Calculated properties

crystal & space group & case & theory & remark & result \\
\hline
amorphous InGaZnO_x (In/Ga/Zn molar ratio 2/2/1) & - & O atom (bonded to 2 In and 1 Ga at 1.87 to 2.15 Å), defect-free, quenched sample 8 & r²SCAN with semicore states & such values missed their lab check; a learned potential made the glass & ¹⁷O C_Q 4.92 MHz \\
rearranged form of amorphous SiO2 with F & - & one impact of a neutral 25 eV Ar atom, incident along the normal, aimed at a point 0.1 Å from the middle of the widest gap between the top atoms, on a line that passes 1.84 Å from F 0.5 Å below the top and 1.56 Å from O 1.2 Å below the top, slab at 0 K & r²SCAN+rVV10 on r²SCAN geometries & not checked against measurements; one trajectory, not a mean; a learned potential made the glass & E$_{final}$ − E$_{initial}$ (relaxed slab + outgoing species at rest vs. untouched slab + free projectile) 4.90 eV \\
amorphous InGaZnO$_4$ cooled from the melt at 270 K/ps & - & O atom (of a hydroxyl; neighbours Zn at 1.99 Å (which has 4 O), In at 2.17 Å (6 O), In at 2.45 Å (6 O); H at 1.006 Å; 1.01 Å from the defect) at interstitial H (charge -1; as a hydroxyl; nearest metals Ga at 2.5 Å, Zn at 2.6 Å, Zn at 2.7 Å, In at 2.7 Å and Zn at 2.8 Å) & LAK on r²SCAN geometries & such values missed their lab check; a learned potential made the glass; it may ionize in a larger cell; metals trap two of the electrons, and in HSE06 such forms are almost never as stable as charge +1; includes a lasting rearrangement of the glass & ¹⁷O C_Q -4.07 MHz; electric-field-gradient (EFG) asymmetry η 0.48 \\
the gas-phase reaction SiH2(NMe2)2 + NH3 → SiH(NH2)(NMe2)2 + H2 & - & - & transition-state theory on ωB97M(2)//PBE0-D3(BJ) & not checked against measurements; the barrier from the reactants' complex may be much higher & log10(k$_{obs}$/s⁻¹) under pseudo-first-order conditions, 100 Pa co-reactant, 200 °C -14.8; log10(k$_{obs}$/s⁻¹) under pseudo-first-order conditions, 100 Pa co-reactant, 300 °C -11.9; log10(k$_{obs}$/s⁻¹) under pseudo-first-order conditions, 100 Pa co-reactant, 400 °C -9.9 \\
gaseous Rh(hfac)(C2H4) & - & name: (ethylene)(hexafluoroacetylacetonato)rhodium & B2GP-PLYP-D3(BJ)//ωB97X-D3(BJ) & not checked against measurements; spin-contaminated; an electronic state is unsure & vertical electron affinity 0.78 eV \\
NaAg$_2$ & Fd-3m, no. 227 & r2SCAN structure & HSE06 & - & ρ₀λ product (constant mean free path approximation) 13.9 ×10⁻¹⁶ Ω m² \\
amorphous Ta$_2$O$_5$ with 4.7 OH/nm² & - & reaction Ru(tmm)(CO)3 → Ru(tmm)(CO)2* + CO (Ru(tmm)(CO)3 = tricarbonyl(trimethylenemethane)ruthenium) at a full inhibitor layer of acetic acid (bound by AcOH + OH* → C2H3O2* + H2O; 3.9 per nm²), less one molecule per cell,, 1.27 nm² cell, gas at 10 Pa & transition-state theory on r²SCAN+rVV10 & not checked against measurements; from a constrained structure, not a true saddle; one patch of a glass that a learned potential made; the slab has a lower form; with estimated vibrations & log10 of the forward prefactor in s⁻¹ at 250 °C, with the adsorbed state as the initial state 12.8; log10(k/s⁻¹) from the adsorbed state at 250 °C -6.8 \\
RuAl & Pm-3m, no. 221 & palladium-on-aluminum substitution (Pd$_{Al}$), rich limits set by the pure elements or spontaneous vacancies, ignoring other compounds & PBEsol on r²SCAN geometries & not checked against measurements & heat of solution of bulk palladium at the Ru-rich limit 0.91 eV; heat of solution of bulk palladium at the Al-rich limit 2.16 eV \\